First-principles data

| Formula | Symmetry | Functional | Bulk modulus [GPa] |
|---|---|---|---|
| Ti2Al3 | P4/m | PET-OMat-S (machine-learned potential) | 106 |
| triclinic Pd2CoNiSb8 | P-1, triclinic | MACE-MPA-0 (machine-learned potential) | 86 |
| NbV2W9 | Immm | PET-MAD-S 1.6 (machine-learned potential) | 213 |
| orthorhombic KLiCu2Cl4 | I222, orthorhombic | DFT (PBEsol) | 14 |
| tetragonal SrMn2C2 | I4/mmm, tetragonal | SevenNet-l3i5 (machine-learned potential) | 107 |
| hexagonal Hf3Co2Zn3 | P-62m, hexagonal | MACE-MPA-0 (machine-learned potential) | 122 |
| La2Ir4InGa3 | P-4m2 | hybrid DFT (HSE06) | 139 |
| Sc3SiN | P4/mbm | DFT (PBEsol) | 126 |
| InAuZrTe3 | Cmcm | PET-OMat-S (machine-learned potential) | 27 |
| monoclinic Co2Pd4Ni5 | C2/m, monoclinic | MACE-MPA-0 (machine-learned potential) | 188 |
| AgFeRh4AlGa | I-4m2 | PET-OMat-S (machine-learned potential) | 182 |
| monoclinic Ta4Mo3 | C2/m, monoclinic | SevenNet-l3i5 (machine-learned potential) | 218 |
| orthorhombic ZrPdGe | Pnma, orthorhombic | DFT (PBEsol) | 167 |
| orthorhombic Sc2NiAs | Amm2, orthorhombic | MACE-MPA-0 (machine-learned potential) | 100 |
| trigonal Ti2SnO6 | P-31m, trigonal | SevenNet-0 (machine-learned potential) | 192 |
| La2Ir5Ni5 | Pmmm | DFT (PBEsol) | 208 |